1. ZnNbF6 (P312), +1.6% biaxial strain in the (0001) plane: r2SCAN mean atomic volume 13.0 Å³ per atom
2. CuF₆MgNa (No. 149): vdW-DF-C09 mean atomic volume 12.4 Å³ per atom